Simulation summary

HLE16 predicts that an atomically thin sheet of CuAsF5 (space group C2/c, #15) (1-layer slab) (remark: not the ground state) has a calculated band gap of 0.47 eV.